First-principles data

We ran r²SCAN+rVV10 on the band of the bend of OH bonded to two Hf (mixed with the Hf-O stretch of OH bonded to two Hf; the 4th highest in wavenumber of 4 such; one mode per cell) at the reacting site after the step O-H* + O-Hf(OH)3* → (O)2Hf(OH)2* + H2O (earlier: HfCl4 binds at O-H and loses Cl as HCl, then H2O replaces the grafted group's Cl with OH, releasing HCl (three times)) on hydroxylated monoclinic HfO2(-111) with terminal and bridging OH densities of 2.3 and 2.3 nm⁻² respectively (1.3 nm² cell) (remark: such values missed their lab check in r2SCAN+rVV10; the product may have lower forms; less sure, as it couples to atoms that were held) and found that its harmonic wavenumber is 609 cm-1.

We ran DLPNO-CCSD(T)/CBS//B3LYP-D4 plus ωB97M-V/SMD solvation on the oxidative attack of HO2⁻ on the Si–Si bond of the SiH2(SiH3)–SiH3 cluster model of Si in water (1 further explicit water, etchant at 1 mol/L, multistep oxidation) (remark: this method missed its lab check; with so few waters the barrier may be far off) and found that its Gibbs energy barrier at 25 °C (largest rise from the reactants or any minimum reached first) is 31.6 kJ/mol and its log10 of the Eyring rate per bond in s⁻¹ (25 °C, 1 mol/L of etchant) is 7.3.

When an O atom (neighbours Ga at 1.84 Å (which has 4 O), Ga at 1.88 Å (5 O), Ga at 1.93 Å (5 O)) in a-GaZnO (Ga:Zn = 5:1) (defect-free, quenched sample 8, 1 eV broadening, energy scale calibrated to ZnO's measured peak) is calculated with LAK with a full core hole on r²SCAN geometries (remark: such values missed their lab check; a learned potential made the glass), the onset of the O K-edge absorption (where the cross-section reaches 0.25 Mb) is 532.87 eV, the centroid of the O K-edge absorption (over 528 to 548 eV) is 538.95 eV, the peak energy of the O K-edge absorption (1st of 2 peaks) is 535.0 eV and the peak energy of the O K-edge absorption (2nd of 2 peaks) is 538.1 eV.

We ran r²SCAN+rVV10 on rearranged bare-surface C54-TiSi2(001) with 11.5 I atoms per nm² adsorbed (1.57 nm² cell) (remark: a rebuilt layer, which a real surface needn't reach) and found that its mean Bader charge before the modification (surface Si bonded to 1 I of the added atoms) is -0.65 e, its mean Bader charge after the modification (surface Si bonded to 1 I of the added atoms) is -0.09 e, its mean length of the intact back bonds to Si, Ti before the modification (surface Si bonded to 1 I of the added atoms) is 2.591 Å and its mean length of the intact back bonds to Si, Ti after the modification (surface Si bonded to 1 I of the added atoms) is 2.605 Å.

We ran r2SCAN meta-GGA on the Sn_Ga–V_As pair in GaAs (net spin 0 μB at charge 0 and 1 μB at charge -1) (remark: the same atoms are lower as another defect; such barriers missed their lab check, and real ones can be far lower) and found that its classical capture barrier from the configuration-coordinate curves (electron capture at charge 0) is 0.04 eV and its Marcus capture barrier (electron capture at charge 0) is 0.03 eV.

When a free-standing 1.34 nm diameter [100] nanowire of Ru2Al3 [I4/mmm] (32 atoms per repeat, as Al19Ru13) is calculated with r2SCAN meta-GGA (remark: magnetic here, unlike the bulk, perhaps spuriously; its moments gain little, and may vanish with more k-points; another spin state competes), the density of states at the Fermi level is 0.363 states/(eV atom).

When AlN(0001) with every outermost Al singly capped (OH:H2O = 3:1), after adsorptive uptake of 1.0 HF nm⁻² (1.00 nm² cell) is calculated with r²SCAN+rVV10 (remark: a rebuilt layer, which a real surface needn't reach; from a provisional projection; the polar slab has an unscreened field; the starting surface has a lower form), the mean F-Al ICOHP (added F bonded to 1 Al) is -7.39 eV and the mean F-Al bond order ICOBI (added F bonded to 1 Al) is 0.61.

We ran LAK on r²SCAN geometries on an O atom (bonded to 4 In; 2.82 Å from the defect) at an O vacancy with one H 2.8 Å away (charge -1; as H on metal; the missing O was bonded to 4 In; the metals nearest to the vacant site are In at 1.8 Å, In at 2.1 Å, In at 2.1 Å, In at 2.6 Å and In at 3.7 Å) in amorphous In2O3 (remark: such values missed their lab check; a learned potential made the glass; it may ionize in a larger cell; metals trap two of the electrons, and in HSE06 such forms are almost never as stable as charge +1) and found that its quadrupole coupling C_Q of ¹⁷O is 1.86 MHz.

We ran RPBE//r²SCAN+rVV10 on the reaction OMe* → H2C=O* + H* (ligand's decomposition on a metal; following MeOH → OMe* + H) on Al(111) surface, no adsorbates or surface termination groups (1.10 nm² cell) (remark: not checked against measurements) and found that its reaction energy is 0.96 eV.

When an O atom (of a hydroxyl; neighbours Ga at 1.99 Å (which has 6 O), In at 2.13 Å (4 O); H at 0.987 Å; 0.99 Å from the defect) at interstitial H (charge -1; as a hydroxyl; nearest metals Ga at 2.7 Å, Ga at 2.7 Å, In at 2.8 Å, In at 2.8 Å and Ga at 3.2 Å) in amorphous In-Ga oxide (In:Ga = 3:1) is calculated with HSE06 on r²SCAN geometries (remark: such values missed their lab check; a learned potential made the glass; metals trap two of the electrons, and in HSE06 such forms are almost never as stable as charge +1; includes a lasting rearrangement of the glass), the quadrupole coupling C_Q of ¹⁷O is 5.54 MHz and the field-gradient asymmetry η is 0.53.

When a C atom (in C16H41N4Nb; bonded to 3 H and C; one of 9 alike) of reacted Nb(NtBu)(NEt2)3 (turned into C16H41N4Nb (with H2 from the slab, on O)) on α-cristobalite SiO2(101) with 4.9 single silanols per nm² (coverage 0.61 per nm²) is calculated with HSE06 ΔSCF on r²SCAN+rVV10 geometries (remark: not checked against measurements; other products may be lower), the core-level C 1s binding-energy shift (relative to C bonded to 3 H and C in gaseous Nb(NtBu)(NEt2)3, a mean over 9 such atoms) is 0.74 eV.

When a Li_C center in 4H-SiC (4H polytype, quasi-cubic (k) C site, charge +1, Li relaxed off the site, like an interstitial beside a vacancy, no free-carrier scattering, 1e20 defects/cm³) is calculated with r²SCAN + T-matrix and Boltzmann transport (remark: this method missed its lab check on dopants that give free carriers), the mean phonon-defect scattering rate from the mass change alone (2 THz) is 0.0023 ns⁻¹, the mean phonon-defect scattering rate from the mass change alone (3 THz) is 0.011 ns⁻¹, the mean phonon-defect scattering rate from the mass change alone (4 THz) is 0.036 ns⁻¹, the mean phonon-defect scattering rate from the mass change alone (6 THz) is 0.19 ns⁻¹, the mean phonon-defect scattering rate from the mass change alone (8 THz) is 0.71 ns⁻¹ and the mean phonon-defect scattering rate from the mass change alone (12 THz) is 1.4 ns⁻¹.

We ran PBE0-D3(BJ)/SMD//B3LYP-D4 with 12 explicit outer waters on the ligand exchange reaction [TiO(C2H4O2)(H2O)4]²⁺ + C2H4O2 → [TiO(C2H4O2)2(H2O)3]²⁺ + H2O in water (ligand, in any protonation state: acetate) (remark: not checked against measurements, and ωB97M-V/SMD's mean absolute error on binding constants is 2.5 log units) and found that its log10 of the equilibrium constant at 25 °C is -2.7.

We ran RPBE ΔSCF on r²SCAN+rVV10 geometries on a C atom (bonded to O and 2 C, and to Mo of the surface; C-O 1.40 Å, C-C 1.46 to 1.51 Å, C-surface Mo 2.22 Å; one of 2 alike) of intact adsorbed Ru(acac)3 on adsorbate-free Mo (110) facet (coverage 0.65 per nm²) (remark: not checked against measurements; partly dissociated, with a bond stretched by over 18%; at best metastable, as a reacted form is lower) and found that its core-level C 1s binding-energy shift (relative to C bonded to 4 H in gaseous CH4, after adding the adsorbate-free surface's work function) is -1.17 eV.

When the N_O–Nb_Zr pair in m-ZrO2 (in its lowest form at each charge) is calculated with DD-r²SCAN (remark: the supercell may bias an open shell's anisotropy; not checked against measurements), the slope of the formation energy with tensile biaxial strain in the (001) plane (charge -1, Fermi level at the valence band top) is -12 meV/% and the slope of the formation energy with tensile strain under uniaxial stress along [100] (charge -1, Fermi level at the valence band top) is -42 meV/%.

We ran r²SCAN+rVV10 on a freestanding 10-cation-layer (010) slab cleaved from bulk C2/m β-Ga2O3 (indexed on a 12.2 × 3.0 × 5.8 Å cell, with 2 × (O replaced by 2 Cl) on each face per 69 Å² cell) (remark: not checked against measurements) and found that its mean bond length in cation layer 1 (counted from the surface, mean of both faces) is 1.985 Å, its mean bond length in cation layer 2 (counted from the surface, mean of both faces) is 1.919 Å, its mean bond length in cation layer 3 (counted from the surface, mean of both faces) is 1.928 Å, its mean bond length in cation layer 4 (counted from the surface, mean of both faces) is 1.928 Å and its mean bond length in cation layer 5 (counted from the surface, mean of both faces) is 1.929 Å.

When cleavage fracture on a (111) plane decorated with Ge_Si substitutional defects in cubic Si [Fd-3m, cubic] (7.8 Ge per nm² or 1 per primitive cell of the plane, neutral cell, cut between atomic planes 2.36 Å apart) is calculated with r2SCAN meta-GGA, the rigid separation energy (at a rigid opening of 0.25 Å) is 0.235 J/m², the rigid separation energy (at a rigid opening of 0.45 Å) is 0.605 J/m², the rigid separation energy (at a rigid opening of 0.6 Å) is 0.915 J/m², the rigid separation energy (at a rigid opening of 0.65 Å) is 1.019 J/m², the rigid separation energy (at a rigid opening of 0.9 Å) is 1.524 J/m² and the rigid separation energy (at a rigid opening of 1.4 Å) is 2.356 J/m².

We ran DD-RSH-CAM on an erbium-on-indium substitution in AlInP₂ [P-4m2] and found that its distance from the Er atom to its nearest neighbour, P (charge 0) is 2.64 Å and its displacement of the Er atom from the lattice site (charge 0) is 0.02 Å.

We ran r²SCAN+rVV10 on the reaction FeCl2* + F* + SiCl4(g) → FeCl3* + SiFCl3(g) at a top Fe atom (originally bonded to 5 F) on (01-12) FeF3 at the fivefold site (1.33 nm² cell) (remark: not checked against measurements; a state may be metastable) and found that its reaction energy of the ligand's uptake is 0.57 eV.

When Y-substituted wurtzite ZnO (cation-site fraction 8.33%) with compensating cation vacancies (cation-site fraction 4.17%) (stress-free, one quasi-random Zn42Y4O48 cell, lowest unconstrained path found for polarization reversal in 48 formula units) is calculated with HSE06 on r²SCAN+rVV10 geometries (remark: not checked against measurements), the switching barrier is 46.6 meV per formula unit.

When wurtzite GaN with Ca on 4.17% of the cation sites and Sn on 4.17% of the cation sites (stress-free, one quasi-random Ga44Ca2Sn2N48 cell, uniform polarization reversal through the layered hexagonal structure) is calculated with HSE06 on r²SCAN+rVV10 geometries, the calculated band gap (at the transition state) is 2.44 eV.

We ran r²SCAN on HSE06 geometries on Tc on Ti's site in rutile TiO2 [P42/mnm] (charge -2, spin 3/2, about Cs symmetry, nucleus: Ti with 6 O at 1.87 to 2.02 Å, 3.56 Å from the atom with the most spin) (remark: not checked against measurements; this charge is never the stable one) and found that its quadrupole coupling eQVzz/h of ⁴⁷Ti is 24.9 MHz.

When the reaction OH(surface) + 1/2 F2(g) → F(surface) + 1/2 O2(g) + 1/2 H2(g) on GaN(10-10) with one OH on each top Ga and one H on each top N, after 4.1 OH per nm² are replaced by F (0.99 nm² cell) is calculated with rev-vdW-DF2//r²SCAN+rVV10 (remark: not checked against measurements), the mean reaction energy (from zero up to this coverage) is -0.52 eV.

We ran optB86b-vdW on r²SCAN geometries on Ag on Nb's site in NbC [Fm-3m] (remark: not checked against measurements) and found that its solution energy (against bulk Ag and bulk Nb) is 5.90 eV.